Computed values

Crystal  Case  Theory  Remark  Result
the reaction H2* → 2 H* on Al/Ni-terminated NiAl(110) precovered with 8.5 CH3 per nm²  0.94 nm² cell  harmonic transition-state theory on r²SCAN+rVV10//rev-vdW-DF2  the same calculation in rev-vdW-DF2 missed its lab check on clean surfaces' barriers; DFT didn't follow the whole path  log₁₀ of the forward rate constant kf (s⁻¹) at 200 °C 0.6; log₁₀ of the forward rate constant kf (s⁻¹) at 300 °C 2.3; log₁₀ of the forward rate constant kf (s⁻¹) at 400 °C 3.4; log10(k_rev/s⁻¹) at 300 °C, per site at unit coverages 1.2; log10 of the reactive sticking probability at 300 °C, assuming no blocking by the layer -9.5
Rh(hfac)(CO)2* → Rh(CF3C(O)CC(CF3)O)(CO)2* + H* step on a rhodium(111) surface precovered with 23.5 boron atoms per nm²  1.57 nm² cell, hfac: hexafluoroacetylacetonate  harmonic transition-state theory on optB88-vdW//rev-vdW-DF2  the same calculation in rev-vdW-DF2 missed its lab check on clean surfaces' barriers; the surface itself rearranges; the layer has a lower arrangement that the search missed; the barrier may be too high, as the path starts above the reactants' lowest state; the layer rearranges into a higher form than its reference, and a lower one may exist; the search may have missed a lower arrangement of the layer; only an estimate, as no saddle converged; may be too fast, as any rise to the separated fragments isn't counted  log₁₀ of the forward rate constant kf (s⁻¹) at 200 °C -5.3; log₁₀ of the forward rate constant kf (s⁻¹) at 300 °C -1.9; log₁₀ of the forward rate constant kf (s⁻¹) at 400 °C 0.6
CH3CCHC(CH2)O(ads) → CH2C(O)CHC(ads) + CH3(ads) on Ni2Al3(10-11) with Al termination  -  harmonic transition-state theory on optB88-vdW//rev-vdW-DF2  the same calculation in rev-vdW-DF2 missed its lab check on barriers  log₁₀ of the forward rate constant kf (s⁻¹) at 200 °C 3.8; log₁₀ of the forward rate constant kf (s⁻¹) at 300 °C 5.5; log₁₀ of the forward rate constant kf (s⁻¹) at 400 °C 6.7; log10(k_rev/s⁻¹) at 300 °C, per site at unit coverages -4.1
reaction Ru(dmpd)2* → Ru(CH3C(CH)CHC(CH2)CH3)(dmpd)* + H* on Ru(10-15) precovered with 5.9 O per nm²  1.69 nm² cell, dmpd: 2,4-dimethylpentadienyl  harmonic transition-state theory on optB88-vdW//rev-vdW-DF2  the same calculation in rev-vdW-DF2 missed its lab check on clean surfaces' barriers; the layer rearranges into a higher form than its reference, and a lower one may exist; the search may have missed a lower arrangement of the layer; may be too fast, as any rise to the separated fragments isn't counted  log₁₀ of the forward rate constant kf (s⁻¹) at 200 °C 8.5; log₁₀ of the forward rate constant kf (s⁻¹) at 300 °C 9.4; log₁₀ of the forward rate constant kf (s⁻¹) at 400 °C 9.9; log10 of the reactive sticking probability at 300 °C, assuming no blocking by the layer 0.0
reaction Al(hfac)* → Al* + hfac* on Al-terminated θ-CuAl2(001) precovered with 8.2 F per nm²  1.83 nm² cell, hfac: hexafluoroacetylacetonate  harmonic transition-state theory on optB88-vdW//rev-vdW-DF2  the same calculation in rev-vdW-DF2 missed its lab check on clean surfaces' barriers; the surface itself rearranges; the barrier may be too high, as the path starts above the reactants' lowest state; the layer rearranges into a higher form than its reference, and a lower one may exist; may include a further rebuilding of the surface  log₁₀ of the forward rate constant kf (s⁻¹) at 200 °C -2.0; log₁₀ of the forward rate constant kf (s⁻¹) at 300 °C 0.6; log₁₀ of the forward rate constant kf (s⁻¹) at 400 °C 2.3
elementary step Ir(CH2CHCH2)3* → Ir(CH2CHCH2)2* + CH2CHCH2* on Ir(111) in the presence of 1.9 preadsorbed CH2CHCH2 per nm²  A = 1.61 nm²  harmonic transition-state theory on RPBE//rev-vdW-DF2  may be too fast, as any rise to the separated fragments isn't counted; the reactant is unbound in this method, so this means little  log₁₀ of the forward rate constant kf (s⁻¹) at 200 °C 11.9; log₁₀ of the forward rate constant kf (s⁻¹) at 300 °C 12.2; log₁₀ of the forward rate constant kf (s⁻¹) at 400 °C 12.5
reaction Ti(N(CH3)2)3(Cp)* + H* → Ti(N(CH3)2)2(Cp)* + HN(CH3)2* on Si-terminated TiSi(210) (axes b < c < a)  -  harmonic transition-state theory on optB88-vdW//rev-vdW-DF2  the same calculation in rev-vdW-DF2 missed its lab check on barriers; only an estimate, as no saddle converged; further bonds break past the saddle  log10(kf/s⁻¹) at 200 °C, per site at unit coverages -1.3; log10(kf/s⁻¹) at 300 °C, per site at unit coverages 1.1; log10(kf/s⁻¹) at 400 °C, per site at unit coverages 2.8; log10(k_rev/s⁻¹) at 300 °C, per site at unit coverages -9.9
the reaction HCHO* → CH2* + O* on Mo(110) precovered with 2.3 (Cp) per nm²  1.75 nm² cell  harmonic transition-state theory on r²SCAN+rVV10//rev-vdW-DF2  the same calculation in rev-vdW-DF2 missed its lab check on clean surfaces' barriers  log₁₀ of the forward rate constant kf (s⁻¹) at 200 °C 7.8; log₁₀ of the forward rate constant kf (s⁻¹) at 300 °C 8.7; log₁₀ of the forward rate constant kf (s⁻¹) at 400 °C 9.4; log10(k_rev/s⁻¹) at 300 °C, per site at unit coverages -7.5
splitting of surface-bound SiH2Cl2 into surface-bound SiHCl2 and H on the Ni/Si-terminated (111) face of NiSi already carrying 6.9 adsorbed chlorine atoms per square nanometer  A = 1.16 nm²  harmonic transition-state theory on RPBE//rev-vdW-DF2  the reactant is unbound in this method, so this means little  log₁₀ of the forward rate constant kf (s⁻¹) at 200 °C -2.8; log₁₀ of the forward rate constant kf (s⁻¹) at 300 °C -0.3; log₁₀ of the forward rate constant kf (s⁻¹) at 400 °C 1.5
the reaction SiH2Cl2* → SiH2Cl* + Cl* on Ni-terminated δ-Ni2Si(100) (axes b < a < c) precovered with 5.7 CO per nm²  1.05 nm² cell  harmonic transition-state theory on r²SCAN+rVV10//rev-vdW-DF2  the same calculation in rev-vdW-DF2 missed its lab check on clean surfaces' barriers; the layer rearranges into a higher form than its reference, and a lower one may exist; an adsorbed state may be short-lived; the barrier may be too high, as the path starts above the reactants' lowest state; the saddle has no imaginary mode on a rigid slab; the barrier may be too low, as DFT didn't follow the whole path  log₁₀ of the forward rate constant kf (s⁻¹) at 200 °C 0.7; log₁₀ of the forward rate constant kf (s⁻¹) at 300 °C 2.8; log₁₀ of the forward rate constant kf (s⁻¹) at 400 °C 4.3
the reaction SiClOC(CH3)(CHC(CH3)(O))* → SiOC(CH3)(CHC(CH3)(O))* + Cl* on Co/Si-terminated CoSi2(110)  -  harmonic transition-state theory on RPBE//rev-vdW-DF2  -  log₁₀ of the forward rate constant kf (s⁻¹) at 200 °C 1.1; log₁₀ of the forward rate constant kf (s⁻¹) at 300 °C 3.2; log₁₀ of the forward rate constant kf (s⁻¹) at 400 °C 4.6; log10(k_rev/s⁻¹) at 300 °C, per site at unit coverages 4.7
the reaction ScCp2Cl* → Sc(cyclo[CCHCHCHCH])CpCl* + H* on Al/Sc-terminated Al3Sc(111) precovered with 15.3 Al per nm²  2.03 nm² cell  harmonic transition-state theory on RPBE//rev-vdW-DF2  the surface itself rearranges; the layer rearranges into a higher form than its reference, and a lower one may exist; may be too fast, as any rise to the separated fragments isn't counted  log₁₀ of the forward rate constant kf (s⁻¹) at 200 °C -2.2; log₁₀ of the forward rate constant kf (s⁻¹) at 300 °C 0.4; log₁₀ of the forward rate constant kf (s⁻¹) at 400 °C 2.2